When wz-AlN with a cation-site B concentration of 16.7% ((0001) layer biaxially strained by +2%, one Al$_{40}$B$_8$N$_{48}$ quasirandom cell, no configurational averaging) is calculated with DFT-r2SCAN (remark: not checked against measurements), the longitudinal wave velocity along the c axis at constant electric displacement is 10.99 km/s.

When wz-AlN with a cation-site Sc concentration of 25% ((0001) layer biaxially strained by -2%, one Al$_{36}$Sc$_{12}$N$_{48}$ quasirandom cell, no configurational averaging) is calculated with DFT (LDA) (remark: not checked against measurements), the longitudinal wave velocity along the c axis at constant electric displacement is 9.55 km/s.

We ran r2SCAN+rVV10 on wz-AlN with a cation-site Sc concentration of 4.17% (fully relaxed, single Al$_{46}$Sc$_2$N$_{48}$ SQS) and found that its longitudinal wave velocity along the c axis at constant electric displacement is 10.86 km/s.

We ran DFT-PBEsol on wz-Al$_{0.75}$Sc$_{0.25}$N with O impurities on 6.25% of anion lattice sites, compensated by vacancies on 2.08% of cation lattice sites ((0001) layer biaxially strained by -1%, one Al$_{35}$Sc$_{12}$N$_{45}$O$_3$ quasirandom cell, no configurational averaging) (remark: not checked against measurements) and found that its longitudinal wave velocity along the c axis at constant electric displacement is 9.22 km/s.

We ran DFT (LDA) on AlN (wurtzite), Mg content 8.33% and Si content 8.33% of cation sites ((0001) layer biaxially strained by +1%, one Al$_{40}$Mg$_4$Si$_4$N$_{48}$ quasirandom cell, no configurational averaging) (remark: not checked against measurements) and found that its longitudinal wave velocity along the c axis at constant electric displacement is 10.48 km/s.

When wurtzite GaN with In on 16.7% of the cation sites ((0001) film at +3% biaxial strain, one quasi-random Ga40In8N48 cell) is calculated with DFT-PBEsol (remark: not checked against measurements), the longitudinal wave velocity along the c axis at constant electric displacement is 7.07 km/s.

When ZnO (wurtzite), Li content 25% and B content 25% of cation sites (fully relaxed, single Zn$_{24}$Li$_{12}$B$_{12}$O$_{48}$ SQS) is calculated with r2SCAN+rVV10 (remark: not checked against measurements), the longitudinal wave velocity along the c axis at constant electric displacement is 5.41 km/s.

When wurtzite AlN with In on 16.7% of the cation sites (stress-free, one quasi-random Al40In8N48 cell) is calculated with DFT-HSE06, the longitudinal wave velocity along the c axis at constant electric displacement is 9.59 km/s.

We ran DFT-HSE06 on wurtzite GaN with Zr on 6.25% of the cation sites and compensating vacancies on 2.08% of the cation sites (stress-free, one quasi-random Ga44Zr3N48 cell) (remark: not checked against measurements) and found that its longitudinal wave velocity along the c axis at constant electric displacement is 7.72 km/s.

When AlN (wurtzite), Zn content 8.33% and Zr content 8.33% of cation sites ((0001) layer biaxially strained by -2%, one Al$_{40}$Zn$_4$Zr$_4$N$_{48}$ quasirandom cell, no configurational averaging) is calculated with r2SCAN+rVV10 (remark: not checked against measurements), the longitudinal wave velocity along the c axis at constant electric displacement is 10.07 km/s.

When wz-AlN with a cation-site Gd concentration of 33.3% ((0001) layer biaxially strained by -3%, one Al$_{32}$Gd$_{16}$N$_{48}$ quasirandom cell, no configurational averaging) is calculated with DFT-PBEsol (remark: not checked against measurements), the longitudinal wave velocity along the c axis at constant electric displacement is 7.04 km/s.

We ran DFT (LDA) on wz-Ga$_{0.75}$Sc$_{0.25}$N with a cation-site Y concentration of 16.7% (fully relaxed, single Ga$_{28}$Sc$_{12}$Y$_8$N$_{48}$ SQS) (remark: not checked against measurements) and found that its longitudinal wave velocity along the c axis at constant electric displacement is 6.51 km/s.

When wurtzite Al0.75Sc0.25N with Si on 6.25% of the cation sites and compensating vacancies on 2.08% of the cation sites ((0001) film at +1% biaxial strain, one quasi-random Al32Sc12Si3N48 cell) is calculated with DFT-r2SCAN (remark: not checked against measurements), the longitudinal wave velocity along the c axis at constant electric displacement is 9.09 km/s.

When wz-AlN with a cation-site La concentration of 33.3% ((0001) layer biaxially strained by +2%, one Al$_{32}$La$_{16}$N$_{48}$ quasirandom cell, no configurational averaging) is calculated with DFT-PBEsol (remark: not checked against measurements), the longitudinal wave velocity along the c axis at constant electric displacement is 6.86 km/s.

When wurtzite-structure AlN ((0001) film, biaxial in-plane strain of +1%) is calculated with DFT-PBEsol (remark: not checked against measurements), the longitudinal wave velocity along the c axis at constant electric displacement is 10.60 km/s.

When AlN (wurtzite), Zn content 6.25% and W content 2.08% of cation sites (fully relaxed, single Al$_{44}$Zn$_3$WN$_{48}$ SQS) is calculated with DFT-r2SCAN, the longitudinal wave velocity along the c axis at constant electric displacement is 10.12 km/s.

When GaN (wurtzite), Zn content 12.5% and Si content 12.5% of cation sites (fully relaxed, single Ga$_{36}$Zn$_6$Si$_6$N$_{48}$ SQS) is calculated with DFT-HSE06 (remark: not checked against measurements), the longitudinal wave velocity along the c axis at constant electric displacement is 8.23 km/s.

When AlN (wurtzite), Zn content 12.5% and Si content 12.5% of cation sites (fully relaxed, single Al$_{36}$Zn$_6$Si$_6$N$_{48}$ SQS) is calculated with DFT-HSE06, the longitudinal wave velocity along the c axis at constant electric displacement is 10.41 km/s.

We ran DFT-r2SCAN on wz-AlN with a cation-site Lu concentration of 41.7% (fully relaxed, single Al$_{28}$Lu$_{20}$N$_{48}$ SQS) and found that its longitudinal wave velocity along the c axis at constant electric displacement is 6.02 km/s.

We ran DFT-PBEsol on AlN (wurtzite), Ga content 8.33% and La content 8.33% of cation sites (fully relaxed, single Al$_{40}$Ga$_4$La$_4$N$_{48}$ SQS) and found that its longitudinal wave velocity along the c axis at constant electric displacement is 9.13 km/s.

We ran DFT-HSE06 on AlN (wurtzite), Sr content 4.17% and Hf content 4.17% of cation sites (fully relaxed, single Al$_{44}$Sr$_2$Hf$_2$N$_{48}$ SQS) and found that its longitudinal wave velocity along the c axis at constant electric displacement is 9.68 km/s.

When wurtzite GaN with Nd on 4.17% of the cation sites (stress-free, one quasi-random Ga46Nd2N48 cell) is calculated with DFT (LDA) (remark: not checked against measurements), the longitudinal wave velocity along the c axis at constant electric displacement is 7.73 km/s.

When wurtzite AlN with Zn on 4.17% of the cation sites and Ge on 4.17% of the cation sites (stress-free, one quasi-random Al44Zn2Ge2N48 cell) is calculated with r2SCAN+rVV10, the longitudinal wave velocity along the c axis at constant electric displacement is 10.77 km/s.

When wurtzite GaN with Li on 12.5% of the cation sites and Si on 25% of the cation sites (stress-free, one quasi-random Ga30Si12Li6N48 cell) is calculated with DFT-HSE06 (remark: not checked against measurements), the longitudinal wave velocity along the c axis at constant electric displacement is 8.62 km/s.

We ran r2SCAN+rVV10 on AlN (wurtzite), Mg content 8.33% and Zr content 8.33% of cation sites ((0001) layer biaxially strained by +1%, one Al$_{40}$Mg$_4$Zr$_4$N$_{48}$ quasirandom cell, no configurational averaging) (remark: not checked against measurements) and found that its longitudinal wave velocity along the c axis at constant electric displacement is 9.64 km/s.

We ran DFT-PBEsol on Al$_{0.75}$Sc$_{0.25}$N (wurtzite), Zn content 2.08% and Si content 2.08% of cation sites (fully relaxed, single Al$_{34}$Sc$_{12}$SiZnN$_{48}$ SQS) and found that its longitudinal wave velocity along the c axis at constant electric displacement is 8.99 km/s.

We ran DFT-PBEsol on wz-AlN with a cation-site Y concentration of 33.3% ((0001) layer biaxially strained by 0%, one Al$_{32}$Y$_{16}$N$_{48}$ quasirandom cell, no configurational averaging) (remark: not checked against measurements) and found that its longitudinal wave velocity along the c axis at constant electric displacement is 7.77 km/s.

We ran DFT-HSE06 on wz-GaN with a cation-site In concentration of 41.7% (fully relaxed, single Ga$_{28}$In$_{20}$N$_{48}$ SQS) (remark: not checked against measurements) and found that its longitudinal wave velocity along the c axis at constant electric displacement is 7.04 km/s.

When wurtzite GaN alloyed with Sc at 16.7% of cation sites, with Sc filling contiguous (0001) planes in turn (fully relaxed Ga$_{40}$Sc$_8$N$_{48}$ supercell) is calculated with DFT-HSE06 (remark: not checked against measurements), the longitudinal wave velocity along the c axis at constant electric displacement is 7.87 km/s.

We ran DFT-HSE06 on B4-type AlN with 8.33% of its cation sites occupied by Y, columnar dopant ordering along the c axis (fully relaxed Al$_{44}$Y$_4$N$_{48}$ supercell) and found that its longitudinal wave velocity along the c axis at constant electric displacement is 10.38 km/s.

We ran DFT (LDA) on GaN (wurtzite), Sr content 12.5% and Ti content 12.5% of cation sites (fully relaxed, single Ga$_{36}$Sr$_6$Ti$_6$N$_{48}$ SQS) (remark: not checked against measurements) and found that its longitudinal wave velocity along the c axis at constant electric displacement is 7.07 km/s.

When wz-Al$_{0.75}$Sc$_{0.25}$N with a cation-site Y concentration of 8.33% ((0001) layer biaxially strained by +1%, one Al$_{32}$Sc$_{12}$Y$_4$N$_{48}$ quasirandom cell, no configurational averaging) is calculated with r2SCAN+rVV10 (remark: not checked against measurements), the longitudinal wave velocity along the c axis at constant electric displacement is 8.60 km/s.